{"formula": "Ge–O bond cleavage of the Ge(GeH3)(OH)2–OGeH3 cluster (native GeOx model) by HF in water", "case": "3 additional explicit water molecules, 1 M etchant, associative mechanism", "xc": "r2SCAN-D4/SMD//B3LYP-D4", "remark": "this method missed its lab check; the change with temperature is unreliable", "log10(k_Eyring/s⁻¹) per bond at 80 °C with 1 mol/L etchant": 3.6}
{"formula": "zinc blende ZnO with S on 8.33% of the anion sites", "case": "supercell of Zn48O44S4, σ_ij = 0 for all components", "xc": "PBEsol", "remark": "not checked against measurements", "unit-cell parameter a [Å]": 4.610}
{"formula": "cleavage of the Sc–N bond by HF in water for the Sc(OH)F(H2O)-NHSc(OH)2(H2O) cluster model of ScN", "case": "explicit solvation by 3 further H2O, 1 mol dm⁻³ etchant, mechanism in which the metal first coordinates the new ligand", "xc": "ωB97M-V/SMD//B3LYP-D4", "remark": "this method missed its lab check; the change with temperature is unreliable; the metal has fewer neighbors than in many solids, so may react far more easily than its film; the metal may hold too few waters; ωB97M-V's barriers on metals are below measured ones; forms with a further bridge, which can be much lower, were left out", "Gibbs energy of activation at 80 °C taken as the largest increase from the reactants or any preceding minimum [kJ/mol]": 41.6, "log10(k_Eyring/s⁻¹) per bond at 80 °C with 1 mol/L etchant": 6.7}
{"formula": "beta-Ga2O3", "case": "N_O–H_i, O site surrounded by 3 Ga atoms averaging 1.87 Å away, m_tot(q = +1) = 1 μB, m_tot(q = 0) = 0 μB, q = 0 not in its ground-state configuration", "xc": "r²SCAN", "remark": "one charge is never the lowest (negative U); this method missed its lab check", "(+1/0) donor level above the valence band [eV]": 1.81, "(+1/0) donor level below the conduction band [eV]": 1.21}
{"formula": "W solute at the CSL-matched Cu(111)‖Ru(0001) interface", "case": "0.72 nm² of interface per solute atom, supercell with 13:12 surface cells, rotation angle 16.1°, in-plane strains in Ru of -2.7% and -2.7%", "xc": "r²SCAN", "remark": "this method missed its lab check; an idealized interface, with no sites tried inside the Ru; the conductor would break within itself first", "Rice-Wang change in work of separation per solute atom, solute on the Cu fracture surface (negative if embrittling) [eV]": 1.21, "areal change in interface separation energy caused by the solute, solute left on the Cu surface [J/m2]": 0.27}
{"formula": "amorphous In-Ga-O with In:Ga = 1:2", "case": "Ga atom (bonded to 6 O; 3.11 Å from the defect) at an O vacancy with one H 3.6 Å away (charge -1; as H on metal; the missing O was bonded to 1 In and 2 Ga; the metals nearest to the vacant site are In at 1.5 Å, Ga at 1.7 Å, In at 2.5 Å, Ga at 3.0 Å and Ga at 3.3 Å)", "xc": "r²SCAN", "remark": "such values missed their lab check; a learned potential made the glass; metals trap two of the electrons, and in HSE06 such forms are almost never as stable as charge +1", "C_Q(⁷¹Ga) [MHz]": 18.7, "η (EFG)": 0.75}
{"formula": "amorphous phase of In-Ga-Zn-O with 10:1:1 cation stoichiometry", "case": "O atom (of a hydroxyl; neighbours Zn at 2.00 Å (which has 5 O), In at 2.24 Å (6 O), In at 2.32 Å (6 O); H at 0.990 Å; 0.99 Å from the defect) at interstitial H (charge +1; as a hydroxyl; nearest metals Zn at 2.5 Å, In at 2.8 Å, In at 2.9 Å, In at 3.0 Å and In at 3.0 Å)", "xc": "HSE06 on r2SCAN geometries", "remark": "such values missed their lab check; a learned potential made the glass; the structure isn't a minimum in HSE06; includes a lasting rearrangement of the glass", "nuclear quadrupole coupling constant C_Q of ¹⁷O [MHz]": -5.95, "η (EFG)": 0.06}
{"formula": "amorphous phase of In-Ga-Zn-O with 1:3:6 cation stoichiometry", "case": "O atom (bonded to 1 In, 1 Ga and 2 Zn; 3.23 Å from the defect) at interstitial H (charge -1; as H on metal; nearest metals Zn at 1.6 Å, In at 2.2 Å, Zn at 2.6 Å, Ga at 2.7 Å and Ga at 3.1 Å)", "xc": "r²SCAN", "remark": "such values missed their lab check; a learned potential made the glass; usually not the lowest form at this charge; includes a lasting rearrangement of the glass; the sign means little, as η is near 1", "nuclear quadrupole coupling constant C_Q of ¹⁷O [MHz]": 2.22, "η (EFG)": 0.91}
{"formula": "gas-phase conversion of AlCl3 to Al(PH2)Cl2 via protonolysis by PH3 with release of HCl", "xc": "ωB97M-V//ωB97X-D3(BJ)", "ΔH_rxn at 298 K [kJ/mol]": 101.2, "ΔG_r at 1 bar and 100 °C [kJ/mol]": 96.5, "ΔG_r at 1 bar and 200 °C [kJ/mol]": 95.1, "ΔG_r at 1 bar and 300 °C [kJ/mol]": 93.6, "ΔG_r at 1 bar and 400 °C [kJ/mol]": 91.9}
{"formula": "hydroxylated, reconstructed tetragonal SrTiO3(001) with a SrO termination, twofold Sr-bridging OH and lattice OH, following replacement of 6.6 OH per nm² by Cl", "case": "removal of one surface atom as TiCl4(g), periodic surface cell, 1.21 nm² in area", "xc": "HSE06//r2SCAN+rVV10", "remark": "not checked against measurements; a rebuilt layer, which a real surface needn't reach; an upper bound", "lowest removal energy found among the sites, with any ligands supplied by the surface [eV]": 7.44}
{"formula": "(001)-oriented anatase TiO2 after surface hydroxylation (4.7 × 10¹⁴ terminal OH groups/cm²)", "case": "surface Ti atom (bonded to 5 O and H; 1.7 Å below the adsorbate-free surface's top heavy atom) beside intact adsorbed SiH2Cl2, areal coverage of 0.78 per square nanometer", "xc": "PBEsol ΔSCF on r2SCAN+rVV10 geometries", "remark": "its lab check passed, but had no case like this; the real surface's full reconstruction is left out; partly dissociated, with a bond stretched by over 18%; less sure for a transition metal in a compound", "ΔE_B(Ti 2p3/2) relative to the substrate line [eV]": 0.04}
{"formula": "parallel bilayer of MgCl2 with its upper layer shifted 5/6 of the cell's long diagonal from AbC CaB stacking", "case": "sites lettered from the bottom, anions upper-case, AbC AbC at 1/3", "xc": "r2SCAN+rVV10", "remark": "not checked against measurements", "relative stacking energy (AbC AbC taken as zero) [meV per unit cell]": 28.72, "vdW gap d_vdW (atomic plane to atomic plane) [Å]": 3.456}
{"formula": "monoclinic HfO2", "case": "C_O–W_Hf, ground-state configuration in each charge state", "xc": "r²SCAN", "remark": "not checked against measurements", "relaxation volume in charge state -1 with the Fermi level at the valence band maximum [Å³]": 4.3, "relaxation volume of the defect with charge -1, electron chemical potential at the CBM [Å³]": 3.4}
{"formula": "(O2)_i in amorphous In–Ga–Zn–O (In:Ga:Zn = 2:1:1)", "case": "charge 0, as a triplet O2 molecule, with O bonded to In at 2.56 Å, and O bonded to no metal", "xc": "r²SCAN", "remark": "a learned potential made the glass", "O–O bond length [Å]": 1.230, "harmonic frequency of the defect's highest localized mode with the host clamped [cm^-1]": 1377, "average net Bader charge on that O [e]": -0.12}
{"formula": "gaseous Ga(OMe)3", "case": "name: trimethoxogallium", "xc": "binary-encounter-Bethe (BEB) theory on Hartree-Fock orbitals with an ωB97M-V threshold", "remark": "this method missed its lab check", "maximum total electron-impact ionization cross section [Å²]": 15.5}
{"formula": "cubic AlCo", "sg": "Pm-3m", "case": "Br_i center, p(HBr) = p(H2) = 1 bar, assuming no compound formation", "xc": "r²SCAN", "remark": "not checked against measurements; run without spin, though r2SCAN would give the crystal moments; the small cell strains the interstitial, raising its energy", "log₁₀ c_eq (dissolved Br atoms per host atom, T = 100 °C)": -154.9, "log₁₀ c_eq (dissolved Br atoms per host atom, T = 400 °C)": -88.1, "log₁₀ c_eq (dissolved Br atoms per host atom, T = 800 °C)": -57.0}
{"formula": "4H-SiC (P63mc) with Ti on 1.56% of the Si sites (7.6×10²⁰ cm⁻³)", "case": "periodic array of neutral dopants, site beside 4 C (quasi-cubic), at the undoped r2SCAN lattice, site symmetry 3m, no spin-orbit coupling", "xc": "LAK on r2SCAN geometries", "remark": "not checked against measurements; another form is close in energy, and other methods may prefer it", "mean position of the second-lowest Ti d resonance in the conduction band with respect to the valence band top [eV]": 4.05, "second-lowest Ti d resonant band minimum in the conduction band relative to the VBM [eV]": 3.87, "top of the second-lowest Ti d sub-band lying in the conduction band relative to the valence band maximum [eV]": 4.34, "fractional occupation of the second-lowest Ti d level in the CB [%]": 0.0, "Ti-projected weight of the second-lowest Ti d level within the conduction band [%]": 36}
{"formula": "BH3(a) → BH2(a) + H(a) on the Ru(0001) surface with a preadsorbed chlorine density of 6.9 atoms/nm²", "case": "slab area 1.02 × 10⁻¹⁴ cm² per cell", "xc": "rev-vdW-DF2", "remark": "not checked against measurements", "energy change of the surface reaction, each species adsorbed on its own [eV]": -0.32}
{"formula": "ZrSiO4", "sg": "I41/amd", "case": "F on O's site next to a vacancy of O, charge 0, spin 1/2, about Cs symmetry", "xc": "r2SCAN on HSE06 geometries", "remark": "this charge is never the stable one", "total spin-up minus spin-down population of the F atoms [electrons]": 0.05, "total spin-up minus spin-down population of the O atoms [electrons]": 0.22, "total spin-up minus spin-down population of the Si atoms [electrons]": 0.36, "total spin-up minus spin-down population of the Zr atoms [electrons]": 0.36}
{"formula": "glassy LaAlO3", "case": "reaction Al-O + NH3 → Al-NH2 + H-O of one molecule with one Al-O bond, at one 1.78 Å bond picked for a low transition state, with the attacked Al bonded to 4 O, and the leaving O to 2 Al and 2 La at angles of 99°, 109° and 136° to the bond, in the product", "xc": "r2SCAN+rVV10", "remark": "a learned potential made the glass; other bonds change too", "Al–O distance for the scissile bond (attacked to departing atom) [Å]": 3.22, "d(Al–N) between the attacked atom and the N from the molecule [Å]": 1.94, "separation of the migrating hydrogen from the molecule-derived nitrogen [Å]": 2.48, "O(leaving)–H(transferred) distance [Å]": 0.98}
{"formula": "the reaction Al(N(CH3)2)(iPr-amd)* → Al(N(CH3)2)* + iPr-amd* on Al-terminated Ni2Al3(10-11)", "case": "iPr-amd: N,N'-diisopropylacetamidinate", "xc": "RPBE//rev-vdW-DF2", "remark": "a much lower path may exist; DFT didn't follow the whole path", "intrinsic activation energy of the surface step, from the adsorbed reactant [eV]": 1.24}
{"formula": "Si3H8(ad) → SiH3SiHSiH3(ad) + H(ad) on RuSi(110) (CsCl prototype, Ru/Si-terminated) with TMM precoverage 2.1 nm⁻²", "case": "0.97 nm² cell, tmm: trimethylenemethane", "xc": "harmonic transition-state theory on optB88-vdW//rev-vdW-DF2", "remark": "the same calculation in rev-vdW-DF2 missed its lab check on clean surfaces' barriers; an adsorbate has partly split; it may split as it lands; the barrier may be far too high, as the path may not begin at the reactant's lowest pose", "log10 of the forward rate coefficient in s⁻¹ at 200 °C": 3.2, "log10 of the forward rate coefficient in s⁻¹ at 300 °C": 5.3, "log10 of the forward rate coefficient in s⁻¹ at 400 °C": 6.8}
{"formula": "hafnon (HfSiO4)", "case": "P_Si–Ti_Hf, charge -3, spin 1, about C1 symmetry, nucleus: Hf with 8 O at 2.11 to 2.35 Å, 3.55 Å from the atom with the most spin", "xc": "HSE06", "integrated spin magnetization in the atom's Voronoi volume [electrons]": 0.005, "atomic d spin population ρ_d (PAW sphere) [electrons]": 0.004}
{"formula": "interstitial nitrogen near the Si4O5N2/Si(001) heterointerface", "case": "1.5 Å into Si from interface 2, 3 Si bonds at q = +1, 2 Si bonds at q = -1", "xc": "HSE06", "remark": "one site in one model; its rebonding leaves an atom further out short of a bond; this method missed its lab check", "isotropic HFCC (29Si) of the atom with the largest spin population, charge state 0 [MHz]": -201.2}
{"formula": "amorphous HfO2/monolayer WSe2 stack", "case": "W atom (bonded to 1 H at 1.69 Å and 5 Se at 2.51 to 2.54 Å; bonded to the added H; 3.1 Å into the monolayer WSe2 from the other interface) at a Se vacancy with added 2 H (charge 0; 2.0 Å into the monolayer WSe2 from the interface) in a stack", "xc": "HSE06 on HSE06+D3(BJ) geometries", "remark": "one small model of the interface", "IAO partial charge on W in the ground state [e]": 0.26}
{"formula": "Si", "case": "Al_Si–Ga_Si, total spin moment of 1 μB in the -1 charge state and 0 μB in the -2 charge state", "xc": "DD-r2SCAN + one-dimensional multiphonon theory with HSE06 coupling", "remark": "the pair isn't bound at some charges; from an extrapolated curve; other routes probably dominate; such values missed their lab check badly, and real capture can be far faster", "direct nonradiative multiphonon hole capture cross section at T = 300 K, initial charge state -2 [cm²]": 5.8e-24}
{"formula": "alpha-Al2O3", "sg": "R-3c", "case": "As on O's site, net spin 0 μB at charge +3 and 1 μB at charge +2, in a metastable form at charge +3", "xc": "r²SCAN", "remark": "it has rearranged away from the named sites; one charge is never the lowest (negative U)", "offset ΔQ of the potential energy curve minima for charge states +3 and +2 [amu^½ Å]": 3.61, "peak atomic displacement for the +3/+2 charge-state pair [Å]": 0.34}
{"formula": "wurtzite ZnS doped with 50% Mg on the cation sites", "case": "cell and ions relaxed to zero stress, single Zn24Mg24S48 SQS cell", "xc": "HSE06", "remark": "this method missed its lab check", "calculated bandgap energy (counting any defect levels) [eV]": 3.87}
{"formula": "saddle-point geometry for F migrating into the stepped Mo(321) surface", "case": "weakest-bound F_ads of 6 per cell (10.8 atoms nm⁻²), between its minimum-energy sites on the surface and in the first 2.15 Å below, coadsorbates staying on the surface", "xc": "rev-vdW-DF2", "h_F above the clean-surface top atomic plane [Å]": -2.69, "shortest F–Mo distance [Å]": 2.04, "distance d_F–F to the nearest neighbouring F of the overlayer [Å]": 3.48, "Bader net atomic charge Q(F) [e]": -0.81}
{"formula": "α-cristobalite SiO2(101) surface with a single-silanol density of 4.9 nm⁻²", "case": "reaction O-SiMe3* + Zr(NMe2)4 → O-Zr(NMe2)3* + SiMe3(NMe2) (inhibitor's displacement; following O-H* + SiMe3(NMe2) → O-SiMe3* + HNMe2; the grafted Si is bonded to one O of the surface), slab model with a 1.63 nm² lateral cell", "xc": "ωB97M-V//r2SCAN+rVV10", "remark": "not checked against measurements; a barrierless path may exist; the saddle may be that of another motion", "activation barrier from the adsorbed state [eV]": 1.76, "apparent activation energy (TS relative to the separated reactants) [eV]": 0.73}
{"formula": "gaseous AlCl2(OMe)", "case": "name: dichloro(methoxo)aluminium", "xc": "binary-encounter-Bethe (BEB) theory on Hartree-Fock orbitals with an ωB97M-V threshold", "remark": "not checked against measurements", "total ionization cross section at an incident electron energy of 12 eV [Å²]": 0.0737, "total ionization cross section at an incident electron energy of 15 eV [Å²]": 1.12}
{"formula": "Ge", "case": "As_Ge–N_Ge, at the measured lattice, charge 0, C3v symmetry, local vibrational mode: the only one, 2-fold degenerate", "xc": "PBEsol", "harmonic vibrational frequency (64-site supercell, single k-point) [cm^-1]": 572}